First-principles data

Ti2CF2 MXene, sheet, 1-layer-thick film by r²SCAN -> electronic density of states near the Fermi level (within about 0.2 eV) 0.354 states/eV per atom
β′-molybdic anhydride, Sn_Mo (site 1 of 2), 1/8 substitution by GGA-PBEsol (remark: doubtful: the moment doesn't fit the electron count, so bands are partly filled on this k-mesh) -> total spin magnetic moment of the cell 1.333 Bohr magnetons, maximum spin magnetic moment on a single atom 0.118 Bohr magnetons
Hf3C2Sn MAX phase, Cd_Sn, 1/6 substitution by GGA-PBEsol -> electronic density of states near the Fermi level (within about 0.4 eV) 0.236 states/eV per atom
Ta2GaC MAX phase, vanadium on the Ta site, 1/16 substitution by r²SCAN+rVV10 -> substitution energy 0.11 eV
CsSnF2Br (Cm) by r²SCAN (remark: doubtful: it includes the strain energy of another functional's geometry) -> formation energy from the elements -2.26 eV atom⁻¹
MgZr, (001) film, ~10 Å thick ({100} of the parent cubic lattice), outermost Mg replaced by Zn by HSE -> electronic density of states near the Fermi level (within about 0.2 eV) 0.774 states/eV per atom
calcium metavanadate (CaV2O6) (C2/m), C_O (site 3 of 3), 1/18 substitution by SCAN (remark: doubtful: differences from other cells or methods may come from unequal k-meshes, smearings or other settings) -> maximum spin magnetic moment on a single atom 0.723 Bohr magnetons
PtFeO2 (11-20) surface (R-3m), 6.9 Å thick film by r²SCAN -> work function 4.43 eV
Ga4NP2As (Cm), Si substituting for P (site 2 of 4), 1 in 12 by GGA-PBEsol -> computed highest occupied to lowest unoccupied eigenvalue gap 0.000 eV
A15 Mo3Ge (Pm-3n), Zn substituting for Mo, 1 in 24 by LAK -> electronic density of states near the Fermi level (within about 0.4 eV) 0.478 states/eV per atom
Mo2Si3C5 (Imm2) by PET-MAD-S 1.6 (machine-learned potential) -> wavenumber of the lowest-lying optical phonon at the Brillouin zone centre (negative if imaginary) 108.7 cm⁻¹
CoNi2CuAl4 (R-3m), neutral Al_Ni, 32-atom cell, chemical potentials of the pure elements by r²SCAN-L (remark: doubtful: it includes the strain energy of another functional's geometry) -> defect formation energy 1.97 eV